Relaxed structures from a DFT study of interstitial O near the interface of amorphous Al2O3 on amorphous InGa3Zn2O8

They can include metastable forms and reference structures, such as a clean host or a free molecule. Learned potentials proposed many of the starting structures, and made any amorphous part.

A periodic cell (Al52Ga30In10O159Zn20, charge -2), relaxed in r2SCAN:
271
Lattice="11 0 0 0 11 0 0 0 25.3497" pbc="T T T"
Ga 8.377 3.885 0.248
O 7.88 9.352 0.249
O 0.296 9.883 0.289
In 2.516 3.873 0.471
Zn 7.619 0.326 0.718
Zn 3.614 0.646 0.698
O 5.62 7.173 0.763
Ga 9.602 9.054 0.95
Ga 5.544 5.208 0.986
Ga 3.434 7.322 1.024
O 5.783 3.159 1.222
O 3.687 5.45 1.16
O 8.97 5.437 1.178
O 1.513 7.704 1.209
In 0.004 6.154 1.279
O 9.006 2.792 1.613
O 3 2.254 1.703
Zn 10.948 2.822 1.73
O 3.316 10.044 1.711
O 0.371 0.94 1.798
Zn 1.453 9.712 1.915
O 9.027 10.534 2.133
O 6.302 0.323 2.155
O 0.822 4.417 2.345
O 9.895 7.761 2.349
Ga 6.069 2.06 2.636
O 6.024 5.464 2.813
Zn 8.324 6.341 2.81
O 3.941 7.77 2.798
O 7.294 7.95 3.088
Ga 10.306 0.331 3.234
Zn 8.76 3.602 3.32
Ga 5.648 7.252 3.332
Ga 3.871 9.779 3.444
In 7.325 9.977 3.435
Ga 2.863 1.971 3.493
O 0.422 9.787 3.63
O 7.35 2.378 3.916
O 4.69 2.473 3.897
O 1.003 6.668 3.88
Zn 4.835 4.518 3.969
Ga 10.769 8.021 3.97
O 2.9 0.279 4.105
Ga 1.322 4.746 4.109
O 10.048 1.837 4.339
O 8.739 5.178 4.337
O 5.471 9.677 4.328
Zn 2.846 7.086 4.396
O 1.803 2.897 4.621
O 3.147 5.166 4.679
O 8.739 10.624 4.873
O 3.049 8.866 5.066
Ga 8.324 1.46 5.238
O 5.226 7.138 5.164
Zn 1.693 10.281 5.168
Ga 5.48 2.346 5.633
O 5.947 4.154 5.644
O 10.059 7.913 5.632
O 0.541 4.655 5.834
Zn 10.719 2.874 6.014
Ga 4.795 8.816 5.979
O 6.669 1.029 6.07
In 7.838 4.918 6.258
Zn 4.836 5.793 6.44
O 8.769 2.791 6.548
In 2.434 3.827 6.64
Zn 10.79 6.269 6.641
In 9.06 9.427 6.632
O 0.602 10.263 6.688
O 4.05 2.405 6.792
O 7.012 8.999 7.024
O 4.635 10.428 6.95
O 9.233 5.669 7.521
O 1.343 7.055 7.494
Ga 6.433 10.743 7.499
O 1.003 2.497 7.582
O 3.639 5.095 7.747
O 6.359 5.877 7.664
Zn 1.464 0.62 7.762
O 4.287 8.005 7.761
Ga 0.874 8.752 7.801
O 8.573 0.066 7.992
Ga 4.449 1.906 8.522
In 8.112 2.184 8.543
O 10.104 8.891 8.498
Ga 3.917 9.779 8.593
O 6.157 1.218 8.685
Zn 2.938 6.719 8.692
In 6.238 7.722 8.748
O 3.183 0.657 8.874
O 2.116 9.412 8.934
Ga 5.558 4.757 9.059
O 7.255 3.97 9.226
Zn 9 5.036 9.329
O 0.191 0.644 9.431
O 5.659 9.708 9.428
Ga 0.582 2.654 9.563
O 9.781 3.122 9.558
Ga 9.578 10.765 9.637
O 4.535 3.274 9.741
O 1.791 4.058 9.847
O 4.956 6.278 9.952
O 7.868 7.236 9.951
Ga 9.586 7.84 9.959
O 10.326 6.231 10.287
Zn 1.858 10.954 10.311
Zn 6.442 0.157 10.51
O 8.311 0.946 10.457
O 2.365 7.094 10.69
O 9.782 9.422 10.999
O 1.762 1.837 11.076
Ga 3.179 3.27 11.059
In 1.026 5.47 11.211
O 3.075 9.947 11.363
In 9.064 2.598 11.658
Zn 7.705 6.314 11.722
Ga 4.276 6.506 11.7
O 10.896 3.644 11.946
O 3.304 4.919 12.027
Ga 2.243 8.477 11.991
O 5.609 0.716 12.055
O 8.172 4.51 12.132
O 5.976 7.011 12.337
Zn 3.731 0.381 12.513
O 3.85 2.412 12.638
O 10.211 1.148 12.839
Ga 1 1.604 12.781
Ga 9.793 9.103 12.855
O 8.471 7.805 12.967
O 0.629 8.4 13.015
O 3.47 7.596 13.066
Ga 5.885 2.066 13.244
O 0.632 5.7 13.308
O 1.919 0.145 13.458
Ga 6.697 8.24 13.527
O 7.903 2.193 13.569
Al 10.989 4.119 13.64
O 5.947 3.857 13.712
Zn 3.944 4.105 13.699
Al 7.773 4.111 13.819
O 6.644 9.994 13.828
O 1.206 2.907 14.053
Al 0.713 7.116 14.286
O 9.677 10.069 14.417
Ga 9.353 1.021 14.555
O 9.514 4.081 14.599
O 7.493 5.651 14.792
Al 3.725 7.544 14.87
O 5.455 1.433 15.046
O 4.15 5.726 15.029
O 5.734 7.62 15.092
O 3.327 9.374 15.103
Al 1.966 10.543 15.093
Al 6.447 10.936 15.246
O 2.063 6.857 15.332
O 10.324 7.337 15.315
O 3.218 3.467 15.574
Al 5.847 5.775 15.568
Al 8.769 6.535 15.714
Al 1.451 2.569 15.825
O 8.036 0.447 15.895
O 10.512 1.946 15.899
Al 2.546 5.176 15.9
Al 9.931 9.048 15.909
O 2.268 0.995 16.039
O 0.66 9.715 16.035
Al 4.765 2.735 16.131
O 8.266 8.249 16.099
O 0.832 4.325 16.17
Al 9.859 3.624 16.39
O 5.813 4.149 16.487
O 5.74 9.881 16.48
Al 6.568 8.259 16.696
Al 4.071 9.46 16.714
O 9.024 5.24 16.939
O 8.133 2.932 16.963
O 4.081 7.743 17.016
O 6.693 6.4 17.169
Al 7.339 4.479 17.349
Al 8.032 1.268 17.465
O 4.373 1.969 17.647
O 2.682 5.373 17.647
O 2.932 10.258 17.683
O 1.596 2.561 17.827
Al 1.171 9.673 17.762
Al 2.739 1.079 17.915
O 10.245 9.156 18.133
O 10.356 3.505 18.237
Al 1.218 4.391 18.215
Al 2.932 7.048 18.155
O 1.462 8.015 18.245
O 6.609 0.664 18.335
O 6.883 8.589 18.433
O 9.412 0.858 18.506
O 0.935 0.23 18.622
Al 10.986 1.847 18.567
O 0.174 5.789 18.593
Al 7.301 6.887 18.9
Al 9.524 5.103 18.954
Al 10.808 7.489 18.959
O 7.569 4.824 19.082
O 9.044 6.916 19.107
Al 5.209 1.606 19.201
Al 6.454 10.113 19.359
Al 9.526 10.287 19.36
O 3.478 0.991 19.681
O 4.817 9.398 19.699
O 3.526 6.865 19.795
O 1.928 4.285 20.04
O 6.034 2.963 20.128
O 6.035 6.492 20.095
O 8.022 10.073 20.234
O 0.526 1.914 20.292
Al 1.047 0.171 20.501
Al 6.232 4.751 20.517
O 5.801 0.518 20.631
O 2.19 9.777 20.621
O 9.851 4.737 20.681
O 0.26 7.539 20.685
Al 4.979 7.867 20.667
Al 3.859 10.531 20.684
Al 2.998 5.515 20.783
O 10.495 10.353 20.807
Al 1.383 3.076 21.227
O 4.431 4.637 21.386
Al 6.638 1.879 21.475
Al 0.113 5.86 21.52
Al 1.815 8.167 21.542
O 6.314 8.581 21.69
O 1.87 6.261 21.92
O 3.666 8.204 21.924
Al 7.684 9.566 21.903
O 8.325 2.356 21.987
O 7.265 4.899 22.041
Al 8.964 4.242 22.162
O 1.088 0.404 22.308
O 2.756 2.475 22.259
O 0.476 3.985 22.406
O 4.002 10.953 22.497
Al 10.706 10.177 22.617
Al 4.197 3.432 22.673
O 9.175 9.054 22.739
O 9.857 6.051 22.771
O 7.189 0.085 22.88
O 5.699 2.503 22.851
Al 2.564 0.847 23.061
O 0.899 8.827 23.057
Al 8.511 1.345 23.462
Al 6.652 5.762 23.473
O 5.075 6.374 23.476
Al 4.293 7.9 23.511
Al 5.46 10.789 23.54
Al 9.318 7.476 23.573
O 10.014 0.469 23.902
O 9.323 3.787 23.958
Al 0.093 3.954 24.088
O 7.653 7.103 24.078
O 5.445 9.14 24.198
O 4.09 3.49 24.441
O 2.162 0.563 24.721
O 2.958 7.997 24.658
Al 5.752 2.599 24.778
Al 1.135 8.374 24.799
O 5.164 0.873 24.896
O 7.586 1.918 24.873
O 6.699 4.568 24.853
O 0.978 5.147 25.021
O 10.345 7.688 25.009
O 0.549 2.579 25.11
Al 6.652 8.189 25.105
Al 0.449 0.737 25.26

A periodic cell (Al52Ga30In10O159Zn20, charge -1, net moment 1 μB), relaxed in r2SCAN:
271
Lattice="11 0 0 0 11 0 0 0 25.3497" pbc="T T T"
Ga 8.354 3.881 0.224
O 7.857 9.356 0.243
O 0.277 9.897 0.282
In 2.509 3.897 0.411
Zn 7.55 0.311 0.702
Zn 3.602 0.687 0.689
O 5.652 7.187 0.82
Ga 9.579 9.078 0.932
Ga 5.541 5.226 0.954
Ga 3.39 7.325 1.03
O 5.779 3.179 1.205
O 8.924 5.442 1.171
O 3.68 5.462 1.158
In 10.952 6.174 1.247
O 1.483 7.717 1.215
O 8.969 2.803 1.613
O 2.98 2.305 1.68
Zn 10.921 2.867 1.691
O 3.29 10.115 1.739
O 0.353 0.983 1.754
Zn 1.44 9.722 1.894
O 8.98 10.543 2.138
O 6.275 0.344 2.181
O 0.752 4.47 2.346
O 9.857 7.783 2.337
Ga 6.039 2.088 2.617
O 6.005 5.483 2.805
Zn 8.295 6.395 2.785
O 3.904 7.825 2.787
Ga 10.284 0.374 3.152
O 7.259 7.986 3.163
Zn 8.689 3.664 3.275
Ga 5.609 7.274 3.272
Ga 2.821 2.025 3.46
Ga 3.845 9.871 3.461
In 7.286 10.008 3.475
O 0.381 9.834 3.597
O 4.652 2.535 3.87
Zn 4.774 4.566 3.913
O 0.982 6.733 3.901
O 7.271 2.436 3.957
Ga 10.726 8.069 3.953
O 2.854 0.358 4.128
Ga 1.27 4.828 4.086
O 10.015 1.859 4.266
O 8.732 5.223 4.309
Zn 2.825 7.148 4.387
O 5.415 9.815 4.409
O 1.75 2.956 4.581
O 3.116 5.204 4.686
O 8.669 10.685 4.921
O 5.12 7.248 5.13
O 2.961 8.946 5.061
Zn 1.597 10.368 5.132
Ga 8.331 1.524 5.221
Ga 5.524 2.452 5.559
O 5.928 4.268 5.624
O 10.031 7.992 5.618
Zn 10.747 2.9 5.836
O 0.542 4.71 5.839
Ga 4.641 8.89 5.985
O 6.689 1.166 6.162
In 7.84 4.99 6.226
Zn 4.834 5.877 6.384
O 8.797 2.871 6.493
In 2.463 3.873 6.54
Zn 10.782 6.351 6.597
O 4.077 2.449 6.73
In 9.147 9.568 6.677
O 0.566 10.306 6.695
O 4.573 10.483 7.022
O 7.109 9.167 7.203
O 0.985 2.441 7.41
O 1.4 7.083 7.424
Ga 6.356 10.819 7.443
O 9.226 5.75 7.487
O 6.335 6.051 7.626
O 3.675 5.119 7.731
Zn 1.531 0.573 7.805
O 4.243 8.088 7.804
Ga 0.905 8.761 7.773
O 8.873 0.252 8.056
Ga 4.493 1.93 8.437
O 10.151 8.829 8.428
In 8.059 2.224 8.469
O 6.163 1.184 8.742
Zn 2.928 6.739 8.695
Ga 3.896 9.83 8.708
In 6.205 7.847 8.781
O 3.184 0.784 8.928
Ga 5.478 4.862 8.91
O 2.053 9.597 8.903
O 7.158 4.024 9.025
Ga 0.388 2.762 9.168
Zn 8.829 5.131 9.256
O 9.672 3.225 9.507
O 4.549 3.324 9.633
O 5.543 9.745 9.638
O 0.293 0.896 9.686
O 1.632 4.005 9.712
Ga 9.632 10.947 9.753
O 7.824 7.303 9.941
Ga 9.549 7.898 9.881
O 4.876 6.308 9.959
O 10.147 6.238 10.318
Zn 1.958 0.115 10.428
O 8.268 1.005 10.544
O 2.101 7.056 10.563
Zn 6.33 0.28 10.665
Ga 3.083 3.379 10.712
O 9.857 9.479 10.92
In 0.852 5.474 11.162
O 3.052 9.913 11.395
O 2.479 1.834 11.52
In 9.196 2.592 11.641
Zn 7.888 6.3 11.69
Ga 4.461 6.322 11.771
O 3.391 4.723 11.947
Ga 2.23 8.377 11.895
O 0.101 3.584 11.965
O 5.432 1.104 12.149
O 8.384 4.491 12.082
O 6.118 6.761 12.438
Zn 3.729 0.348 12.65
O 10.369 1.212 12.825
Ga 1.139 1.672 12.831
Ga 9.865 9.083 12.756
O 3.512 7.48 12.909
O 8.533 7.813 12.855
O 0.659 8.379 13.009
O 0.641 5.74 13.305
O 1.944 0.148 13.514
Ga 6.1 2.091 13.572
O 8.056 2.174 13.586
Ga 6.795 8.12 13.584
Zn 3.391 3.916 13.693
O 6.172 3.982 13.687
Al 0.106 4.138 13.673
Al 8.003 4.149 13.78
O 6.638 9.908 13.766
O 1.442 3.023 14.081
O 4.151 2.285 14.247
Al 0.637 7.142 14.348
O 9.688 10.091 14.252
Ga 9.466 1.019 14.537
O 9.635 4.021 14.575
O 7.631 5.664 14.734
Al 3.729 7.44 14.72
O 4.006 5.542 14.78
Al 5.823 5.347 14.939
O 5.651 7.386 14.994
O 3.282 9.262 15.054
Al 1.935 10.489 15.133
O 6.022 1.337 15.318
O 2.064 6.869 15.319
Al 6.694 10.701 15.313
O 10.228 7.383 15.363
O 10.6 1.95 15.84
Al 9.77 9.144 15.807
Al 1.453 2.544 15.925
O 3.142 3.463 15.888
Al 2.494 5.208 15.946
Al 8.643 6.581 15.903
O 8.325 0.181 15.991
Al 4.789 2.568 16.024
O 8.096 8.329 15.972
O 0.553 9.733 16.026
O 2.246 0.955 16.057
O 0.812 4.331 16.186
O 5.813 4.102 16.325
Al 9.896 3.612 16.401
O 5.722 9.739 16.409
Al 6.367 8.047 16.709
Al 4.048 9.387 16.656
O 8.16 2.88 16.891
O 9.083 5.176 16.94
O 4.219 7.694 17.082
O 6.94 6.359 17.159
Al 7.316 4.466 17.268
Al 8.071 1.219 17.446
O 4.391 1.858 17.589
O 2.894 10.178 17.614
O 2.676 5.39 17.674
Al 1.1 9.629 17.757
Al 2.742 1.008 17.914
O 1.6 2.532 17.861
O 10.369 3.455 18.25
Al 2.982 7.055 18.185
O 1.477 7.975 18.218
O 10.261 9.125 18.219
O 6.64 0.591 18.294
Al 1.24 4.367 18.274
O 6.855 8.525 18.407
O 9.424 0.847 18.547
O 0.955 0.201 18.634
Al 10.995 1.815 18.621
O 0.185 5.742 18.642
Al 9.516 5.044 18.947
Al 7.339 6.862 18.899
O 7.569 4.732 19.047
Al 10.823 7.453 18.973
O 9.068 6.866 19.113
Al 5.225 1.544 19.153
Al 6.462 10.049 19.315
Al 9.521 10.264 19.392
O 3.494 0.933 19.653
O 4.83 9.351 19.713
O 3.542 6.843 19.823
O 6.007 2.916 20.106
O 1.962 4.25 20.053
O 6.05 6.447 20.066
O 8.008 10.004 20.231
O 0.548 1.883 20.324
Al 1.058 0.134 20.516
Al 6.248 4.705 20.47
O 5.811 0.473 20.602
O 2.201 9.746 20.632
O 9.839 4.7 20.69
O 0.269 7.518 20.697
Al 4.997 7.823 20.675
Al 3.879 10.495 20.684
Al 3.01 5.495 20.805
O 10.489 10.353 20.834
Al 1.405 3.052 21.242
Al 6.623 1.84 21.45
O 4.449 4.628 21.399
Al 0.114 5.832 21.52
Al 1.82 8.14 21.551
O 6.324 8.497 21.727
O 1.874 6.239 21.93
O 3.673 8.177 21.934
Al 7.671 9.526 21.905
O 8.307 2.329 21.973
O 7.25 4.877 22.023
Al 8.931 4.196 22.142
O 1.098 0.37 22.325
O 2.774 2.442 22.254
O 0.505 3.983 22.401
O 4.015 10.932 22.5
Al 10.701 10.162 22.625
Al 4.209 3.404 22.654
O 9.169 9.042 22.747
O 5.699 2.463 22.841
O 9.875 6.031 22.787
O 7.181 0.055 22.878
Al 2.575 0.822 23.058
O 0.892 8.807 23.062
Al 6.643 5.76 23.444
Al 8.495 1.323 23.451
Al 4.286 7.902 23.524
O 5.068 6.374 23.556
Al 9.317 7.46 23.564
Al 5.461 10.782 23.552
O 10.009 0.471 23.898
O 9.309 3.774 23.941
Al 0.074 3.987 24.065
O 7.653 7.086 24.074
O 5.436 9.136 24.214
O 4.097 3.488 24.422
O 2.159 0.578 24.721
O 2.949 8.013 24.675
Al 5.756 2.601 24.76
O 6.688 4.558 24.825
Al 1.119 8.379 24.798
O 5.173 0.869 24.912
O 7.579 1.909 24.865
O 0.961 5.175 25.009
O 10.326 7.696 25.013
O 0.545 2.612 25.088
Al 6.648 8.173 25.095
Al 0.437 0.761 25.226

A periodic cell (Al52Ga30In10O159Zn20, charge +1, net moment 1 μB), relaxed in r2SCAN:
271
Lattice="11 0 0 0 11 0 0 0 25.3497" pbc="T T T"
O 7.851 9.375 0.192
Ga 8.315 3.945 0.27
O 0.27 9.916 0.281
In 2.494 3.904 0.439
O 5.561 7.195 0.614
Zn 7.53 0.312 0.666
Zn 3.575 0.685 0.7
Ga 5.517 5.245 0.944
Ga 9.57 9.099 0.919
Ga 3.444 7.362 0.966
O 3.665 5.482 1.12
O 8.945 5.513 1.095
O 5.797 3.208 1.186
O 1.523 7.746 1.164
In 10.998 6.21 1.264
O 8.975 2.858 1.608
O 2.984 2.299 1.684
Zn 10.921 2.873 1.727
O 3.279 10.09 1.711
O 0.343 0.994 1.776
Zn 1.423 9.71 1.916
O 8.978 10.557 2.119
O 6.277 0.361 2.17
O 0.791 4.47 2.322
O 9.872 7.81 2.315
Ga 6.043 2.105 2.604
Zn 8.298 6.419 2.743
O 3.94 7.816 2.749
O 6.001 5.539 2.764
O 7.245 8.021 3.026
Ga 10.272 0.369 3.182
Zn 8.713 3.67 3.306
Ga 5.623 7.311 3.34
Ga 3.843 9.866 3.435
Ga 2.828 2.019 3.471
In 7.296 10.028 3.471
O 0.387 9.847 3.626
O 4.655 2.556 3.85
O 0.938 6.721 3.831
O 7.28 2.459 3.931
Zn 4.784 4.593 3.888
Ga 10.707 8.085 3.963
O 2.858 0.343 4.121
Ga 1.269 4.819 4.084
O 10.014 1.903 4.256
O 8.722 5.268 4.278
Zn 2.784 7.139 4.276
O 5.42 9.754 4.372
O 1.756 2.957 4.587
O 3.115 5.226 4.653
O 8.714 10.701 4.907
O 2.95 8.908 5.002
Ga 8.326 1.538 5.199
O 5.185 7.226 5.158
Zn 1.626 10.364 5.188
Ga 5.515 2.469 5.543
O 5.928 4.28 5.595
O 10.027 8.012 5.628
O 0.537 4.722 5.837
Zn 10.729 2.913 5.883
Ga 4.601 8.848 5.953
O 6.667 1.141 6.082
In 7.835 5.028 6.197
Zn 4.811 5.852 6.39
O 8.766 2.886 6.481
In 2.447 3.852 6.538
Zn 10.793 6.382 6.613
O 4.072 2.441 6.715
In 9.21 9.616 6.72
O 0.651 10.279 6.792
O 4.527 10.451 6.961
O 7.158 9.212 7.211
Ga 6.302 10.815 7.356
O 0.974 2.451 7.465
O 9.226 5.756 7.478
O 1.401 7.077 7.485
O 6.336 6.029 7.626
O 3.667 5.085 7.731
O 4.221 8.057 7.761
Ga 0.947 8.751 7.908
Zn 1.445 0.56 8.017
O 9.008 0.302 8.096
Ga 4.469 1.934 8.426
In 8.065 2.227 8.452
O 10.166 8.781 8.459
O 6.152 1.181 8.661
Zn 2.931 6.68 8.718
In 6.202 7.854 8.732
Ga 3.874 9.792 8.652
O 3.218 0.735 8.949
Ga 5.484 4.853 8.925
O 7.152 4.012 9.081
O 2.077 9.547 9.101
Ga 0.379 2.794 9.216
Zn 8.789 5.162 9.23
O 9.653 3.272 9.522
O 4.536 3.316 9.631
O 5.507 9.723 9.582
Ga 9.655 0.041 9.85
O 0.328 0.957 9.825
O 1.597 4.066 9.791
O 4.87 6.316 9.947
Ga 9.498 7.944 9.918
O 7.776 7.363 9.963
Zn 6.268 0.275 10.542
O 8.18 1.06 10.516
O 9.999 6.262 10.47
O 2.099 6.954 10.592
Zn 2.365 0.157 10.677
Ga 3.1 3.444 10.75
O 9.794 9.521 10.971
In 0.743 5.457 11.191
O 2.399 1.933 11.476
In 8.992 2.695 11.616
O 3.25 9.737 11.584
Zn 7.904 6.349 11.698
Ga 4.494 6.355 11.765
Ga 2.27 8.25 11.905
O 10.913 3.59 12.033
O 3.555 4.708 12.007
O 5.327 0.846 12.126
O 8.098 4.489 12.159
Ga 0.807 1.874 12.417
O 6.13 6.882 12.413
O 10.08 1.199 12.742
Ga 9.926 9.135 12.795
O 1.092 10.869 12.763
O 0.647 8.266 12.942
O 3.525 7.377 13.006
O 8.529 7.881 12.972
Zn 4.409 10.225 13.057
O 0.751 5.611 13.3
Ga 6.082 1.861 13.404
Ga 6.781 8.143 13.595
O 2.024 0.017 13.699
O 7.919 2.152 13.683
O 5.892 3.669 13.691
Zn 4.024 4.151 13.747
Al 7.742 4.078 13.842
O 6.298 9.923 13.843
Al 0.126 4.087 13.894
O 1.246 2.7 13.968
Al 0.762 7.054 14.251
O 9.677 10.055 14.376
Ga 9.36 0.98 14.53
O 9.482 4.077 14.595
O 7.451 5.589 14.809
O 3.519 9.349 14.778
Al 3.788 7.559 14.904
O 5.426 1.322 15.122
O 4.175 5.71 15.063
O 5.794 7.572 15.145
O 10.339 7.244 15.245
O 2.101 6.872 15.33
Al 6.34 10.803 15.396
O 3.25 3.424 15.463
Al 2.22 10.326 15.465
Al 1.443 2.495 15.727
Al 5.845 5.756 15.659
Al 8.811 6.419 15.677
O 0.811 4.298 15.772
Al 2.516 5.137 15.821
Al 9.955 8.964 15.793
O 7.979 0.322 15.883
O 10.488 1.906 15.854
O 2.305 0.991 16.009
O 0.664 9.581 16.043
Al 4.748 2.687 16.142
O 8.311 8.166 16.073
Al 9.772 3.537 16.37
O 5.804 4.093 16.497
O 5.709 9.729 16.621
Al 6.659 8.173 16.74
O 8.995 5.163 16.944
O 8.103 2.836 16.955
O 4.021 7.651 17.058
O 6.687 6.338 17.221
Al 7.324 4.385 17.378
O 2.842 10.147 17.362
Al 7.992 1.159 17.461
O 2.591 5.239 17.577
Al 4.308 9.281 17.584
O 4.353 1.929 17.653
O 1.573 2.575 17.726
Al 1.072 9.57 17.794
Al 2.7 1.052 17.861
Al 2.834 6.892 18.119
O 10.372 3.473 18.176
O 10.262 9.1 18.219
Al 1.222 4.314 18.345
O 1.451 7.945 18.303
O 6.593 0.559 18.363
O 9.44 0.81 18.429
O 0.981 0.207 18.541
Al 10.981 1.801 18.491
O 6.904 8.494 18.497
O 0.177 5.736 18.576
Al 9.527 5.043 18.943
Al 7.3 6.778 18.955
Al 10.779 7.429 19.007
O 7.563 4.724 19.103
O 9.037 6.832 19.119
Al 5.201 1.506 19.194
O 4.646 9.329 19.369
Al 9.549 10.292 19.364
Al 6.473 9.964 19.536
O 3.404 0.874 19.6
O 3.521 6.746 19.733
O 1.928 4.243 20.066
O 6.015 6.38 20.115
O 0.541 1.907 20.206
O 6.049 2.796 20.176
O 8.079 10.224 20.259
Al 1.086 0.171 20.453
Al 6.206 4.608 20.529
Al 4.924 7.758 20.533
O 5.634 0.347 20.593
O 2.168 9.737 20.567
O 9.88 4.695 20.668
O 0.221 7.471 20.727
Al 3.851 10.472 20.688
Al 3.011 5.462 20.818
O 10.545 10.344 20.777
Al 1.367 3.015 21.24
O 6.296 8.784 21.194
O 4.433 4.543 21.352
Al 1.77 8.168 21.525
Al 6.655 1.659 21.555
Al 0.131 5.8 21.569
O 3.698 8.262 21.796
O 1.903 6.268 21.928
Al 7.666 9.637 21.888
O 8.336 2.354 21.951
O 7.255 4.861 22.019
Al 8.926 4.206 22.091
O 2.754 2.447 22.238
O 1.078 0.448 22.253
O 0.506 3.987 22.404
O 3.938 10.929 22.499
Al 10.689 10.233 22.593
O 7.039 0.121 22.739
Al 4.203 3.369 22.659
O 9.145 9.081 22.711
O 9.844 5.97 22.818
O 5.682 2.428 22.854
O 0.882 8.869 23.026
Al 2.533 0.843 23.059
O 5.069 6.415 23.256
Al 6.628 5.773 23.407
Al 4.259 7.915 23.424
Al 9.32 7.478 23.533
Al 5.41 10.828 23.519
Al 8.76 1.753 23.577
O 10.053 0.562 23.902
O 9.317 3.601 23.92
O 7.623 7.145 23.953
O 5.491 9.123 24.005
Al 0.09 3.991 24.082
O 4.089 3.49 24.42
O 2.951 8.037 24.588
O 2.139 0.572 24.712
Al 5.737 2.579 24.766
O 6.69 4.624 24.807
Al 1.118 8.421 24.774
O 5.155 0.848 24.927
O 7.558 1.938 24.872
O 0.951 5.2 24.996
O 10.331 7.725 24.97
Al 6.643 8.213 25.02
O 0.57 2.629 25.106
Al 0.446 0.772 25.27
